Simulation summary

Q: What does scalar-relativistic r2SCAN give for a pair of neutral Be and Cd atoms in vacuum (best candidate found for the electronic ground state)?
A: The energy of the HOMO with the atoms 0.4 Å apart is -5.28 eV, the energy of the HOMO with the atoms 0.45 Å apart is -5.40 eV, the energy of the HOMO with the atoms 0.5 Å apart is -5.50 eV, the energy of the HOMO with the atoms 0.6 Å apart is -5.55 eV, the energy of the HOMO with the atoms 0.7 Å apart is -5.06 eV and the energy of the HOMO with the atoms 0.8 Å apart is -4.50 eV.

Q: What does DFT-PBEsol give for As substituting for Si at the Σ5 (310)[001] symmetric tilt grain boundary in diamond-cubic Si (q = +1, 1 solute atom per 0.94 nm²) (remark: not checked against measurements; no finite-size charge correction)?
A: The ΔE_seg for the most stable segregation site, bulk Si substitutional reference (negative = attractive) is -0.13 eV.

Q: What does DFT-PBEsol give for RP-phase Ba₃Hf₂O₇ ((001) film at +2% biaxial strain, space group Cmcm, the ideal Ruddlesden-Popper cell's axes a ≤ b, single domain at 0 K and fixed strain) (remark: not checked against measurements; functionals give different space groups)?
A: The smallest principal static dielectric constant ε_s,min is 20.8, the principal static dielectric constant ε_2 (ε_1 ≤ ε_2 ≤ ε_3) is 62.9 and the max. principal static k-value is 81.8.

Q: What does ωB97X-D3(BJ) give for gaseous W(OH)⁺ (quintet, cation of: hydroxotungsten)?
A: The harmonic vibrational frequency of mode 1 of 3 (ascending order) is 677 cm^-1, the harmonic vibrational frequency of mode 2 of 3 (ascending order) is 831 cm^-1 and the harmonic vibrational frequency of mode 3 of 3 (ascending order) is 3737 cm^-1.

Q: What does ωB97M-V//ωB97X-D3(BJ) give for the homogeneous gas reaction in which RhCl(CO) oxidatively adds H₂O to afford RhH(OH)Cl(CO) (remark: this method missed its lab check on activation energies)?
A: The enthalpy of the singlet transition state relative to the separated reactants at 298 K is 59.7 kJ mol⁻¹.

Q: What does scalar-relativistic r2SCAN give for a pair of neutral Ti and As atoms in vacuum (lowest-energy state found, μ > 0 for As(δ+) polarity)?
A: The dipole at 0.6 Å internuclear separation is -3.31 D, the dipole at 0.7 Å internuclear separation is -3.47 D, the dipole at 0.8 Å internuclear separation is -4.50 D, the dipole at 0.9 Å internuclear separation is -3.90 D, the dipole at 1 Å internuclear separation is -0.26 D and the dipole at 1.1 Å internuclear separation is -1.16 D.

Q: What does r2SCAN + a Boltzmann size-effect model give for α′-Ag₃In (J ∥ [001] on (110), single crystal, Fuchs-Sondheimer-type diffuse surfaces with p = 0) (remark: not checked against measurements; its bulk resistivity comes from a calculation that missed its lab check)?
A: The square-wire resistivity at 295 K and 5 nm linewidth is 22.9 μΩ-cm, the square-wire resistivity at 295 K and 10 nm linewidth is 14.2 μΩ-cm and the square-wire resistivity at 295 K and 20 nm linewidth is 9.83 μΩ-cm.

Q: What does CCSD(T)//ωB97X-D3(BJ) give for the gas-phase dissociative ionization e⁻ + NS → N⁺ + S + 2 e⁻ (remark: not checked against measurements)?
A: The thermochemical onset at 0 K is 19.21 eV.